Computed values

mTASK predicts that NaAlS2 [C2] has a calculated band gap of 6.62 eV.